Simulation summary

- MgO (space group Fm-3m), Nb on Mg's site: G₀W₀@r2SCAN + r2SCAN relaxation energies (remark: less sure for a partly filled d or f shell; an unsure finite-size correction; the host's gap may be too narrow; not converged with the cell's size; not checked against measurements) transition level above valence band (+3/+2) 3.27 eV
- tetragonal barium metatitanate (space group P4mm), H-on-O substitution (H_O), 1b site, CN = 2 (Ti), d_avg = 2.05 Å: DD-RSH-CAM (remark: the perfect host is probably unstable at 0 K; this method missed its lab check) transition level above valence band (+1/0) 3.30 eV, transition level below conduction band (+1/0) 1.06 eV
- zinc blende aluminium arsenide, Hf-on-Al substitution (Hf_Al): r2SCAN with HSE06 band edges + a polaron self-interaction correction (remark: spin-orbit coupling matters here, and is left out; less sure for a partly filled d or f shell; this method missed its lab check) transition level above valence band (+1/0) 1.66 eV, transition level below conduction band (+1/0) 0.43 eV
- rutile tin(IV) oxide (space group P4₂/mnm), Y-on-Sn substitution (Y_Sn): DD-RSH-CAM (remark: a lower state may be missing; the carriers may be the host's own; a charge may not be stable; the host's gap may be too wide; this method missed its lab check) transition level above valence band (+1/0) 0.77 eV, transition level below conduction band (+1/0) 3.37 eV
- anatase TiO2 (space group I41/amd), Si on Ti's site: DD-RSH-CAM (remark: the carriers may be the host's own; a charge may not be stable) transition level above valence band (+4/+3) 1.10 eV, transition level below conduction band (+4/+3) 3.56 eV
- 4H-SiC (space group P63mc), B on Si's site, on the hexagonal site of Si, net spin 1 μB at charge 0 and 0 μB at charge -1: DD-r2SCAN transition level above valence band (0/-1) 0.52 eV, transition level below conduction band (0/-1) 2.98 eV; vs experimental value: SiC (4H, P63mc): defect level above the valence band = 0.3 eV (for B, acceptor), defect level above the valence band = 300 meV (for B, acceptor, shallowest site)
- single Ga atom inserted into an amorphous SiCN:H network with 39 at.% H, mean of per-cell minimum-energy sites: r²SCAN (remark: not checked against measurements; the glass is a bond-switching model) transition level above valence band (+1/0) 2.02 eV
- C substitutional at the Sn site of freestanding single-layer 1T-SnS₂: r2SCAN+rVV10 + SOC (remark: such values missed their lab check) transition level above valence band (0/-1) 2.16 eV, transition level below conduction band (0/-1) -0.21 eV, transition level relative to the vacuum level (0/-1) -4.95 eV, transition level above valence band (-1/-2) 2.57 eV, transition level below conduction band (-1/-2) -0.62 eV, transition level relative to the vacuum level (-1/-2) -4.54 eV
- F-adatom defect on free-standing monolayer SnS in the puckered phase: r2SCAN+rVV10 (remark: such values missed their lab check) transition level above valence band (+1/-1) 0.67 eV, transition level below conduction band (+1/-1) 1.20 eV, transition level relative to the vacuum level (+1/-1) -4.29 eV
- Sn on Se's site in free-standing monolayer 1T-PtSe2: rev-vdW-DF2 (remark: an unsure charge correction; such values missed their lab check) transition level above valence band (+2/+1) -0.58 eV, transition level below conduction band (+2/+1) 1.89 eV, transition level relative to the vacuum level (+2/+1) -6.45 eV, transition level above valence band (-1/-2) 1.79 eV, transition level below conduction band (-1/-2) -0.48 eV, transition level relative to the vacuum level (-1/-2) -4.07 eV
- rutile GeO2 (space group P42/mnm), Ti on Ge's site: DD-RSH-CAM (remark: less sure for a partly filled d or f shell; the host's gap may be too wide; this method missed its lab check) transition level above valence band (0/-1) 4.28 eV, transition level below conduction band (0/-1) 0.96 eV
- β-gallium sesquioxide (space group C2/m), Cu at an interstitial site (Cuᵢ): DD-RSH-CAM (remark: a lower state may be missing; less sure for a partly filled d or f shell; the host's gap may be too wide; this method missed its lab check) transition level above valence band (+2/+1) 3.38 eV, transition level below conduction band (+2/+1) 2.36 eV
- 2H-WS2 (space group P63/mmc), Ge on W's site: G₀W₀@r2SCAN + r2SCAN+rVV10 relaxation energies (remark: not converged with the cell's size; not checked against measurements) transition level above valence band (-1/-2) 0.99 eV
- B-Ta2O5 (space group C2/c), Nb on Ta's site: DD-RSH-CAM (remark: less sure for a partly filled d or f shell) transition level above valence band (0/-1) 4.86 eV, transition level below conduction band (0/-1) 0.80 eV, transition level above valence band (-1/-2) 5.30 eV, transition level below conduction band (-1/-2) 0.35 eV
- magnesium aluminium oxide spinel (space group Fd3̄m), B-on-Al substitution (B_Al): G₀W₀@r2SCAN + r2SCAN relaxation energies (remark: the host's gap may be too narrow; the carriers probably lie mostly on the host's atoms; not converged with the cell's size; not checked against measurements) transition level above valence band (0/-2) 7.85 eV
- bixbyite In2O3 (space group Ia-3), S on O's site, net spin 0 μB at charge +6 and 1 μB at charge +5: HISS (remark: it has rearranged away from the named sites; the same atoms are lower as another defect; one charge is never the lowest (negative U); an unsure charge correction; this method missed its lab check) transition level above valence band (+6/+5) 2.13 eV, transition level below conduction band (+6/+5) 1.42 eV
- monoclinic YAl₃N₄ (space group Cm), Cu-on-Y substitution (Cu_Y), atomically ordered alloy: r2SCAN with HSE06 band edges (remark: not converged with the cell's size; less sure for a partly filled d or f shell; an unsure finite-size correction; the host's gap may be too narrow; this method missed its lab check) transition level above valence band (+4/+2) 0.58 eV, transition level below conduction band (+4/+2) 3.12 eV
- zinc-blende InP (space group F-43m), interstitial Cr: DD-RSH-CAM (remark: a lower state may be missing; less sure for a partly filled d or f shell; a charge may not be stable; this method missed its lab check) transition level above valence band (+2/+1) 0.24 eV, transition level below conduction band (+2/+1) 1.21 eV
- beta-trisilicon tetranitride, Si vacancy (V_Si), lowest-energy configuration for each charge state: r²SCAN (remark: not checked against measurements) transition level above valence band (-1/-2) 1.12 eV, pressure coefficient of the transition level's height above the valence band (-1/-2) 2 meV/GPa, pressure coefficient of the transition level's depth below the conduction band (-1/-2) 12 meV/GPa
- α-diarsenic tritelluride (space group C2/m), Mg at an interstitial site (Mgᵢ): r2SCAN+rVV10 with HSE06 band edges (remark: a lower state may be missing; the guest may have taken a host atom's site; spin-orbit coupling matters here, and is left out; this method missed its lab check) transition level above valence band (+2/0) 0.73 eV, transition level below conduction band (+2/0) 0.03 eV
- 2H-MoTe2 (space group P63/mmc), Ti on Mo's site: DD-RSH-CAM (remark: less sure for a partly filled d or f shell; this method missed its lab check) transition level above valence band (0/-1) 0.34 eV, transition level below conduction band (0/-1) 0.80 eV, transition level above valence band (-1/-2) 0.69 eV, transition level below conduction band (-1/-2) 0.45 eV
- c-boron nitride, Ru-on-B substitution (Ru_B): r2SCAN with HSE06 band edges (remark: less sure for a partly filled d or f shell; a charge may not be stable; an unsure finite-size correction; the host's gap may be too narrow) transition level above valence band (+2/+1) 0.09 eV, transition level below conduction band (+2/+1) 5.70 eV
- isolated F adatom on an unsupported 1T-ZrS₂ monolayer: r2SCAN+rVV10 + SOC (remark: depends on the cell's size; the same atoms are lower as another defect; one charge is never the lowest in HSE06 (negative U); such values missed their lab check) transition level above valence band (+1/0) -0.12 eV, transition level below conduction band (+1/0) 1.62 eV, transition level relative to the vacuum level (+1/0) -6.88 eV
- orthorhombic ordered Hf₀.₅Zr₀.₅O₂ (space group Cmmm), C-on-Zr substitution (C_Zr): r2SCAN with HSE06 band edges + a polaron self-interaction correction (remark: the carriers may be the host's own; a charge may not be stable; the host's gap may be too narrow; the carriers probably lie mostly on the host's atoms) transition level above valence band (+4/+1) 0.75 eV, transition level below conduction band (+4/+1) 4.55 eV
- wurtzite gallium mononitride (space group P6₃mc), F at an interstitial site (Fᵢ), total magnetic moment 0 μB for q = +1 and 1 μB for q = 0: HISS (remark: one charge is never the lowest (negative U); this method missed its lab check) transition level above valence band (+1/0) 1.08 eV, transition level below conduction band (+1/0) 2.98 eV
- titanium ad-atom on a free-standing SnO sheet one layer thick: dielectric-dependent range-separated hybrid r2SCAN (remark: the defect holds the carrier little better than the perfect sheet does; the electrons may not be bound; the same atoms are lower as another defect; one charge is never the lowest in HSE06 (negative U); an unsure charge correction; such values missed their lab check) transition level above valence band (-1/-2) 5.01 eV, transition level below conduction band (-1/-2) 0.61 eV, transition level relative to the vacuum level (-1/-2) -2.05 eV
- ferroelectric lithium metatantalate (space group R3c), Cl at an interstitial site (Clᵢ): DD-RSH-CAM (remark: a lower state may be missing; the guest may have taken a host atom's site; this method missed its lab check) transition level above valence band (+3/+1) 2.64 eV, transition level below conduction band (+3/+1) 3.98 eV, transition level above valence band (+1/-1) 3.48 eV, transition level below conduction band (+1/-1) 3.14 eV
- C adsorbed on a freestanding phosphorene monolayer: rev-vdW-DF2 (remark: the same atoms are lower as another defect; such values missed their lab check) transition level above valence band (+1/0) -0.23 eV, transition level below conduction band (+1/0) 1.01 eV, transition level relative to the vacuum level (+1/0) -5.38 eV, transition level above valence band (0/-1) 0.61 eV, transition level below conduction band (0/-1) 0.17 eV, transition level relative to the vacuum level (0/-1) -4.54 eV
- Nb_W point defect in suspended monolayer WSi₂N₄: HSE06 (remark: such values missed their lab check) transition level above valence band (0/-1) 0.53 eV, transition level below conduction band (0/-1) 2.11 eV, transition level relative to the vacuum level (0/-1) -4.95 eV
- ferroelectric orthorhombic zirconium(IV) oxide, In-on-Zr substitution (In_Zr): r2SCAN with HSE06 band edges + a polaron self-interaction correction (remark: a charge may not be stable; the host's gap may be too narrow; the carriers probably lie mostly on the host's atoms; this method missed its lab check) transition level above valence band (+1/0) 0.70 eV, transition level below conduction band (+1/0) 4.80 eV, transition level above valence band (0/-1) 0.80 eV, transition level below conduction band (0/-1) 4.70 eV
- baddeleyite-type hafnium(IV) oxide, F–vacancy complex (F_O–V_O), lowest-energy configuration for each charge state: HSE06 (remark: its two charges lie on unlike sites or axes; not checked against measurements) transition level above valence band (+1/0) 5.01 eV, pressure coefficient of the transition level's height above the valence band (+1/0) 3 meV/GPa, pressure coefficient of the transition level's depth below the conduction band (+1/0) -3 meV/GPa
- substitutional chlorine on the selenium sublattice of an unsupported 2H-WSe₂ monolayer at 2% tensile biaxial strain: rev-vdW-DF2 (remark: depends on the cell's size; a carrier spreads over the cell; such values missed their lab check) transition level above valence band (+1/0) 0.97 eV, transition level below conduction band (+1/0) 0.40 eV, transition level relative to the vacuum level (+1/0) -4.43 eV